Calculated properties

Calculations on C4H10N4O2 (P21/c) with OFR2 (remark: doubtful: it includes the strain energy of another functional's geometry) yield a formation energy from the elements of -0.23 eV per atom.
With r2SCAN meta-GGA, we obtain for Zr2SiGeO8 (I-4m2) a harmonic average of the effective mass of holes over crystal directions of 2.673 m₀ and a median ħω of optical transitions of 9.267 eV.
Calculations on In2Se2SnTe2 (#119) with MN15-L (remark: doubtful) yield a D(E) averaged from about 0.2 eV below to about 0.2 eV above E_F of 0.285 states/eV per atom.
Calculations on FeMnNi3 (Cmcm) (at 7.5 GPa) with DFT (PBEsol) (remark: doubtful: it relaxed to a cell whose proportions differ from the given one's by over 8%) yield a V/N of 10.2 Å³ per atom.
With r2SCAN meta-GGA, we obtain for CaCoGa4Ni2 (#166) ((10-10) biaxial strain, ε = -0.75%) (remark: doubtful: the average over energy may be far from the value at the Fermi level itself, and can even change the other way) a D(E) averaged from about 0.2 eV below to about 0.2 eV above E_F of 0.500 states/eV per atom.
Calculations on Al2Ni4SnY (#166) (at the lattice parameters of YNi4GaAl2) with DFT (PBEsol) yield a D(E) averaged from about 0.2 eV below to about 0.2 eV above E_F of 0.577 states/eV per atom, a G_VRH of 53.46 GPa, an E_Hill of 143.3 GPa, an elastic tensor component C11 of 269.7 GPa, an elastic tensor component C12 of 134.1 GPa and an elastic tensor component C13 of 119.2 GPa.
With HSE06 hybrid DFT, we obtain for HfNV2 (#129) a V/N of 12.6 Å³ per atom.
With MACE-MPA-0 (machine-learned potential), we obtain for Na2NiCuAs2 (P-6m2) a minimum optical phonon frequency ω_min at the Γ point (imaginary modes negative) of 40.45 cm^-1.